Relaxed structures from a DFT study of these cases:
- H2 adsorbed on amorphous Si3N4 with 4.3 NH2 and 4.3 NH per nm², carrying the product of RuCpEt(CO)2 → RuC9H10O2* (with new covalent bonds)
- the reaction Ru(C5H5)Et(CO)2* + H2 → RuHEt(CO)2* + CpH on amorphous Si3N4 with 4.3 NH2 and 4.3 NH per nm², carrying the product of RuCpEt(CO)2 → RuC9H10O2* (with new covalent bonds)
- the reaction Ru(C5H5)Et(CO)2* + H2 → RuH(C5H5)(CO)2* + C2H6 on amorphous Si3N4 with 4.3 NH2 and 4.3 NH per nm², carrying the product of RuCpEt(CO)2 → RuC9H10O2* (with new covalent bonds)

They can include metastable forms and reference structures, such as a clean host or a free molecule. Learned potentials proposed many of the starting structures, and made any amorphous part.

A slab (C7H34N46O2RuSi31), relaxed in r2SCAN+rVV10 with the first 39 atoms held:
121
Lattice="10.7284 0 0 0.5929 10.8538 0 0 0 30" pbc="T T F"
H 2.188 4.547 6
H 5.754 2.33 6.18
H 10.494 4.26 6.169
H 3.997 7.335 6.398
H 6.981 8.052 6.418
H 3.483 2.948 6.589
H 6.258 10.457 6.727
H 5.228 4.858 6.786
Si 1.007 4.578 6.898
H 1.956 8.568 7.009
H 10.335 1.802 7.178
N 3.734 6.919 7.282
Si 5.192 1.868 7.478
N 3.711 2.662 7.536
N 8.811 6.255 7.483
H 2.967 10.382 7.474
N 5.474 0.144 7.553
H 8.732 0.884 7.606
H 11.187 8.916 7.608
N 0.959 6.191 7.706
Si 7.428 7.49 7.714
N 8.138 0.096 7.828
Si 4.791 5.75 7.882
Si 2.231 7.385 7.867
N 10.335 8.554 8.019
N 1.193 3.546 8.276
Si 10.277 6.88 8.401
N 3.258 10.443 8.433
Si 10.619 2.415 8.501
N 6.178 6.616 8.522
Si 6.696 0.455 8.708
N 6.376 2.136 8.84
Si 2.89 3.427 8.774
Si 9.291 9.658 8.783
Si 8.696 4.95 8.914
N 7.897 8.588 8.904
N 9.094 3.269 8.985
N 3.942 4.813 9.137
N 2.371 7.853 9.543
Si 2.235 0.796 9.615
N 0.517 1.109 9.588
Si 3.474 9.264 9.627
Si 7.501 3.029 9.836
N 9.798 5.98 9.788
N 7.272 4.739 9.886
N 3.06 2.261 9.999
N 4.981 8.663 9.976
Si 6.639 8.923 10.023
Si 6.402 6.185 10.201
N 7.127 10.535 10.329
N 9.71 10.427 10.364
Si 3.893 5.107 10.821
N 3.361 10.549 10.817
Si 10.546 0.238 11.01
Si 1.96 7.092 11.114
N 6.973 7.584 11.084
N 4.99 6.289 11.22
N 2.277 5.37 11.286
Si 10.03 5.77 11.448
N 7.814 2.468 11.45
Si 8.414 10.327 11.51
Si 3.65 2.472 11.621
N 4.625 3.816 11.591
Si 4.74 7.955 11.583
N 10.52 4.148 11.806
N 11.102 7.096 11.78
N 3.063 8.023 12.089
N 0.879 9.702 12.055
N 4.774 1.294 12.181
Si 4.409 10.742 12.226
N 10.525 1.413 12.278
Si 9.462 2.795 12.276
N 8.832 8.841 12.346
Si 1.434 4.272 12.406
Si 6.477 1.795 12.53
H 5.089 4.029 12.47
N 8.707 6.039 12.499
Si 7.82 7.481 12.545
Si 10.483 8.511 12.536
N 2.236 2.737 12.603
N 5.278 9.305 12.555
N 7.407 0.407 12.889
Si 2.31 9.361 12.938
H 8.515 5.305 13.171
N 2.441 0.039 13.309
Si 1.311 1.409 13.281
H 5.678 9.129 13.471
H 7.884 10.706 13.725
N 6.212 2.908 13.802
N 9.077 3.238 13.911
N 1.309 4.876 14.015
N 6.898 7.525 14.007
H 6.998 3.404 14.199
H 0.922 5.801 14.162
H 6.245 6.77 14.185
H 9.83 3.771 14.34
N 10.558 8.3 14.292
O 2.024 8.662 14.443
H 8.794 2.49 14.532
H 5.473 2.727 14.464
H 2.125 4.77 14.604
H 9.714 8.156 14.829
N 0.838 1.49 14.91
H 7.396 7.716 14.868
C 0.919 8.298 15.08
H 0.224 2.196 15.277
H 9.007 5.927 15.338
H 1.515 1.192 15.594
C 9.265 6.016 16.385
H 0.558 5.163 16.48
O 3.634 6.532 16.493
C 2.583 6.964 16.725
C 10.635 5.923 16.902
Ru 0.899 7.799 16.915
H 10.203 8.714 17.036
C 8.407 6.218 17.423
H 7.337 6.369 17.359
C 10.495 6.055 18.355
C 9.175 6.271 18.646
H 0.573 5.948 19.069
H 8.763 6.463 19.627

A slab (C7H34N46O2RuSi31), relaxed in r2SCAN+rVV10 with the first 39 atoms held:
121
Lattice="10.7284 0 0 0.5929 10.8538 0 0 0 30" pbc="T T F"
H 2.188 4.547 6
H 5.754 2.33 6.18
H 10.494 4.26 6.169
H 3.997 7.335 6.398
H 6.981 8.052 6.418
H 3.483 2.948 6.589
H 6.258 10.457 6.727
H 5.228 4.858 6.786
Si 1.007 4.578 6.898
H 1.956 8.568 7.009
H 10.335 1.802 7.178
N 3.734 6.919 7.282
Si 5.192 1.868 7.478
N 3.711 2.662 7.536
N 8.811 6.255 7.483
H 2.967 10.382 7.474
N 5.474 0.144 7.553
H 8.732 0.884 7.606
H 11.187 8.916 7.608
N 0.959 6.191 7.706
Si 7.428 7.49 7.714
N 8.138 0.096 7.828
Si 4.791 5.75 7.882
Si 2.231 7.385 7.867
N 10.335 8.554 8.019
N 1.193 3.546 8.276
Si 10.277 6.88 8.401
N 3.258 10.443 8.433
Si 10.619 2.415 8.501
N 6.178 6.616 8.522
Si 6.696 0.455 8.708
N 6.376 2.136 8.84
Si 2.89 3.427 8.774
Si 9.291 9.658 8.783
Si 8.696 4.95 8.914
N 7.897 8.588 8.904
N 9.094 3.269 8.985
N 3.942 4.813 9.137
N 2.371 7.853 9.543
Si 2.232 0.798 9.611
N 0.517 1.112 9.585
Si 3.47 9.265 9.633
Si 7.501 3.031 9.834
N 9.795 5.982 9.789
N 7.268 4.738 9.878
N 3.06 2.261 9.998
N 4.984 8.686 10.018
Si 6.646 8.917 10.024
Si 6.403 6.184 10.205
N 7.122 10.533 10.33
N 9.706 10.442 10.354
Si 3.889 5.104 10.822
N 3.349 10.552 10.816
Si 10.542 0.244 11.004
Si 1.957 7.089 11.121
N 6.974 7.583 11.086
N 4.986 6.287 11.213
N 2.274 5.367 11.292
Si 10.024 5.77 11.448
N 7.811 2.473 11.451
Si 8.417 10.333 11.502
Si 3.646 2.465 11.621
N 4.618 3.811 11.595
Si 4.743 7.944 11.603
N 10.52 4.147 11.8
N 11.098 7.096 11.786
N 0.871 9.705 12.041
N 3.061 8.021 12.096
N 4.776 1.281 12.167
Si 4.407 10.732 12.214
N 10.518 1.414 12.276
Si 9.458 2.802 12.272
N 8.827 8.847 12.323
Si 1.433 4.265 12.415
Si 6.476 1.793 12.523
H 5.076 4.034 12.474
N 8.679 6.018 12.478
Si 10.475 8.517 12.541
N 2.232 2.721 12.605
Si 7.825 7.482 12.553
N 5.279 9.283 12.627
N 7.418 0.415 12.886
Si 2.292 9.362 12.934
H 8.602 5.342 13.231
N 2.451 0.028 13.307
Si 1.31 1.394 13.278
H 5.184 9.108 13.623
H 7.859 10.692 13.701
N 6.207 2.895 13.803
N 9.084 3.251 13.913
N 1.311 4.834 14.028
N 7.102 7.434 14.104
H 6.971 3.436 14.181
H 1.019 5.778 14.248
N 10.536 8.294 14.295
H 9.897 3.683 14.352
O 1.985 8.698 14.429
H 8.718 2.521 14.512
H 5.455 2.735 14.454
H 6.702 6.583 14.471
H 6.707 8.233 14.568
H 2.039 4.56 14.673
H 9.685 7.991 14.751
N 0.853 1.51 14.909
C 0.922 8.195 15.058
H 10.658 1.761 15.21
H 1.321 0.908 15.569
H 9.524 5.701 15.697
O 3.966 7.111 16.405
C 2.82 7.21 16.583
C 9.941 5.981 16.655
Ru 1.019 7.374 16.818
H 0.718 4.379 17.024
H 8.779 7.822 17.196
H 1.373 8.854 17.307
C 10.957 5.282 17.356
C 9.556 7.111 17.436
C 0.469 5.973 18.584
C 10.342 7.098 18.625
H 1.184 5.692 19.341
H 10.295 7.827 19.418

A slab (C9H38N46O2RuSi31), relaxed in r2SCAN+rVV10 with the first 39 atoms held:
127
Lattice="10.7284 0 0 0.5929 10.8538 0 0 0 30" pbc="T T F"
H 2.188 4.547 6
H 5.754 2.33 6.18
H 10.494 4.261 6.169
H 3.997 7.335 6.398
H 6.981 8.052 6.417
H 3.483 2.948 6.589
H 6.258 10.457 6.727
H 5.228 4.859 6.786
Si 1.007 4.577 6.898
H 1.956 8.568 7.009
H 10.335 1.802 7.178
N 3.734 6.919 7.282
Si 5.192 1.868 7.478
N 3.711 2.662 7.536
N 8.811 6.255 7.483
H 2.967 10.382 7.474
N 5.474 0.144 7.553
H 8.732 0.884 7.606
H 11.187 8.916 7.608
N 0.959 6.191 7.706
Si 7.428 7.49 7.714
N 8.138 0.096 7.828
Si 4.791 5.75 7.882
Si 2.231 7.385 7.867
N 10.335 8.554 8.019
N 1.193 3.546 8.275
Si 10.277 6.88 8.401
N 3.258 10.443 8.433
Si 10.619 2.415 8.501
N 6.178 6.616 8.522
Si 6.697 0.455 8.707
N 6.376 2.136 8.839
Si 2.889 3.427 8.774
Si 9.291 9.658 8.783
Si 8.696 4.95 8.914
N 7.897 8.588 8.904
N 9.094 3.269 8.985
N 3.942 4.813 9.137
N 2.371 7.853 9.543
Si 2.231 0.798 9.612
N 0.516 1.112 9.587
Si 3.469 9.265 9.634
Si 7.502 3.029 9.835
N 9.792 5.982 9.786
N 7.27 4.738 9.883
N 3.064 2.257 9.994
N 4.982 8.69 10.026
Si 6.645 8.918 10.025
Si 6.401 6.185 10.205
N 7.127 10.532 10.33
N 9.712 10.436 10.357
Si 3.894 5.103 10.822
N 3.34 10.55 10.821
Si 10.546 0.241 11.01
Si 1.962 7.088 11.12
N 6.974 7.584 11.085
N 4.982 6.291 11.209
N 2.28 5.366 11.295
N 7.815 2.463 11.448
Si 10.021 5.766 11.443
Si 8.421 10.329 11.504
Si 3.658 2.468 11.612
N 4.636 3.81 11.585
Si 4.744 7.945 11.615
N 10.513 4.143 11.79
N 11.098 7.09 11.764
N 3.056 8.02 12.112
N 0.863 9.7 12.057
N 4.776 1.279 12.165
Si 4.402 10.735 12.219
N 10.531 1.413 12.282
Si 9.461 2.795 12.279
N 8.829 8.841 12.328
Si 1.426 4.264 12.401
Si 6.48 1.788 12.525
H 5.093 4.031 12.467
N 8.692 6.027 12.493
Si 10.475 8.498 12.529
N 2.245 2.735 12.59
Si 7.817 7.479 12.553
N 5.277 9.289 12.63
N 7.422 0.409 12.886
Si 2.288 9.368 12.943
H 8.575 5.327 13.217
N 2.442 0.037 13.313
Si 1.321 1.418 13.28
H 5.213 9.108 13.627
H 7.876 10.694 13.709
N 6.209 2.89 13.803
N 9.073 3.232 13.914
N 1.26 4.817 14.017
N 6.982 7.397 14.044
H 7 3.376 14.203
H 0.825 5.71 14.21
H 9.806 3.791 14.346
N 10.557 8.217 14.281
H 8.832 2.468 14.534
H 5.459 2.719 14.454
O 1.979 8.745 14.465
H 7.016 6.553 14.594
H 6.733 8.186 14.614
H 2.033 4.679 14.652
H 9.709 7.941 14.759
N 0.865 1.543 14.921
C 0.901 8.283 15.089
H 0.412 2.377 15.262
H 1.573 1.236 15.572
H 2.694 6.314 15.611
H 3.992 8.439 15.959
H 4.908 6.98 16.364
O 9.913 5.536 16.483
C 2.756 6.768 16.601
C 4.04 7.591 16.65
C 10.637 6.429 16.699
H 11.018 10.797 16.862
Ru 0.959 7.883 17
H 2.812 5.952 17.329
H 2.819 10.179 17.537
H 4.247 7.99 17.645
C 0.583 10.07 17.604
C 1.925 9.732 17.943
H 9.361 9.293 18.357
C 10.439 9.27 18.382
C 1.871 8.713 18.946
C 0.514 8.431 19.217
H 2.717 8.239 19.418
H 10.875 7.705 19.925

A slab (C9H40N46O2RuSi31), relaxed in r2SCAN+rVV10 with the first 39 atoms held:
129
Lattice="10.7284 0 0 0.5929 10.8538 0 0 0 30" pbc="T T F"
H 2.188 4.547 6
H 5.754 2.33 6.18
H 10.494 4.261 6.169
H 3.997 7.335 6.398
H 6.981 8.052 6.417
H 3.483 2.948 6.589
H 6.258 10.457 6.727
H 5.228 4.859 6.786
Si 1.007 4.577 6.898
H 1.956 8.568 7.009
H 10.335 1.802 7.178
N 3.734 6.919 7.282
Si 5.192 1.868 7.478
N 3.711 2.662 7.536
N 8.811 6.255 7.483
H 2.967 10.382 7.474
N 5.474 0.144 7.553
H 8.732 0.884 7.606
H 11.187 8.916 7.608
N 0.959 6.191 7.706
Si 7.428 7.49 7.714
N 8.138 0.096 7.828
Si 4.791 5.75 7.882
Si 2.231 7.385 7.867
N 10.335 8.554 8.019
N 1.193 3.546 8.275
Si 10.277 6.88 8.401
N 3.258 10.443 8.433
Si 10.619 2.415 8.501
N 6.178 6.616 8.522
Si 6.697 0.455 8.707
N 6.376 2.136 8.839
Si 2.889 3.427 8.774
Si 9.291 9.658 8.783
Si 8.696 4.95 8.914
N 7.897 8.588 8.904
N 9.094 3.269 8.985
N 3.942 4.813 9.137
N 2.371 7.853 9.543
Si 2.232 0.798 9.612
N 0.517 1.113 9.587
Si 3.468 9.266 9.635
Si 7.502 3.029 9.836
N 9.793 5.98 9.788
N 7.27 4.738 9.883
N 3.066 2.257 9.993
N 4.98 8.689 10.025
Si 6.643 8.918 10.024
Si 6.399 6.183 10.204
N 7.126 10.533 10.329
N 9.712 10.437 10.356
Si 3.893 5.102 10.821
N 3.339 10.552 10.822
Si 10.547 0.242 11.01
Si 1.961 7.087 11.118
N 6.972 7.581 11.081
N 4.981 6.29 11.21
N 2.276 5.365 11.284
N 7.812 2.464 11.45
Si 10.022 5.765 11.447
Si 8.418 10.333 11.502
Si 3.657 2.465 11.612
N 4.631 3.81 11.588
Si 4.741 7.944 11.614
N 10.516 4.147 11.806
N 11.098 7.091 11.765
N 3.054 8.016 12.117
N 0.864 9.7 12.057
N 4.772 1.276 12.169
Si 4.395 10.732 12.224
N 10.529 1.412 12.281
Si 9.461 2.795 12.285
N 8.823 8.843 12.319
Si 1.436 4.265 12.401
Si 6.477 1.787 12.527
H 5.087 4.03 12.471
N 8.69 6.029 12.495
Si 7.815 7.48 12.546
Si 10.47 8.503 12.518
N 2.241 2.728 12.586
N 5.277 9.288 12.625
N 7.42 0.409 12.887
Si 2.28 9.357 12.958
H 8.57 5.326 13.216
N 2.436 0.026 13.321
Si 1.317 1.414 13.281
H 5.24 9.104 13.623
H 7.886 10.696 13.713
N 6.202 2.89 13.805
N 9.068 3.228 13.917
N 1.329 4.843 14.011
N 6.955 7.414 14.034
H 6.997 3.37 14.206
H 0.944 5.754 14.224
N 10.538 8.219 14.268
H 9.777 3.803 14.366
H 8.813 2.472 14.54
H 5.466 2.695 14.466
O 1.961 8.708 14.474
H 2.081 4.629 14.648
H 7.075 6.599 14.618
H 6.838 8.234 14.605
H 9.682 7.966 14.745
N 0.869 1.548 14.914
C 0.866 8.234 15.081
H 3.26 6.783 15.25
H 0.357 2.333 15.282
H 1.528 1.183 15.583
H 8.883 0.206 16.006
C 3.451 6.704 16.317
O 9.86 5.135 16.421
H 4.116 5.852 16.487
H 5.028 8.171 16.497
C 10.649 5.974 16.637
H 8.303 8.734 16.577
H 3.413 8.847 16.673
C 9.792 10.338 16.747
H 2.539 6.329 16.883
C 4.032 7.979 16.907
Ru 0.955 7.368 16.98
C 9.212 9.128 17.015
H 0.349 0.426 17.521
C 10.99 10.441 17.531
H 4.13 7.906 17.991
C 10.042 8.401 17.967
C 11.114 9.309 18.319
H 1.216 6.7 18.472
H 9.613 7.704 18.677
H 1.086 9.16 19.128
